We ran r2SCAN on monoclinic lithium thallium bismuth oxide Li4TlBiO6 (C2, #5) and found that its energy above hull (E_hull) is 19 meV per atom, its cohesive energy is 3.83 eV/atom, its ρ_calc is 6.83 g/cm3 and its heat of formation with spin-orbit effects included is -1.479 eV/atom. We ran r2SCAN on tetragonal Cu2PdGeS4 (I-42m, #121) and found that its average Bader volume per Cu atom is 13.3 Å^3, its average Bader volume per Pd atom is 19.6 Å^3, its average Bader volume per Ge atom is 13.1 Å^3 and its average Bader volume per S atom is 22.3 Å^3. We ran r2SCAN+rVV10 on rhombohedral V3WTe7Se (R3m, #160) and found that its charge-current spin polarization Pj is 92 %. We ran r2SCAN on cubic SnTe3O8 (Ia-3, #206) and found that its average net Bader charge per Sn atom is 2.67 e, its average net Bader charge per Te atom is 2.45 e and its average net Bader charge per O atom is -1.25 e. When monoclinic scandium manganese silicide Sc2Mn3Si (C2, #5) is calculated with r2SCAN, the mean atomic volume is 16.4 Å³ per atom. We ran r2SCAN on tetragonal Sc5Ru4Pt intermetallic (P4/mmm, #123) and found that its nearest-neighbour bond length d(Sc–Ru) is 2.72 Å and its nearest-neighbour bond length d(Sc–Pt) is 2.83 Å. When CeCd(AsO4)2 (I-4m2) is calculated with r2SCAN + SOC, the spin-orbit-induced spin splitting in the valence band is 0.00 meV and the SOC-induced conduction-band spin splitting is 25 meV. We ran r2SCAN on hexagonal Nb2Mn3Fe intermetallic (P63/mmc, #194) and found that its average net Bader charge per Nb atom is 0.76 e, its average net Bader charge per Mn atom is -0.31 e and its average net Bader charge per Fe atom is -0.60 e. When monoclinic rubidium potassium iridium oxide Rb2K2IrO4 (C2/m, #12) is calculated with r2SCAN shifted to the HSE06 gap, the refractive index n at 33° from [100] (λ = 589 nm) is 1.74, the refractive index along the b axis at 589 nm is 2.05 and the principal refractive index at 589 nm (axis inclined 51° to c) is 2.05. We ran r2SCAN on monoclinic ordered IrGe0.5Si0.5 (P21/m, #11) and found that its computed Eg^SOC is 0.00 eV. When PdPt4S8 (R-3m) is calculated with r2SCAN, the optical absorption per unit volume of a small spherical particle in water between 400 and 700 nm is 14 μm²/μm³ and the optical absorption per unit volume of a small spherical particle in water between 700 and 1350 nm is 7.8 μm²/μm³. We ran r2SCAN on PtCu5Au4 (P4/mmm) (remark: metallic, and in good metals electrons carry most of the heat) and found that its ratio of bulk modulus to shear modulus is 4.18, its speed of longitudinal sound waves is 3.83 km/s, its vt is 1.63 km/s, its average elastic wave velocity vm is 1.84 km/s, its T_Debye is 226 K and its minimum lattice thermal conductivity κ_min is 0.67 W/m-K.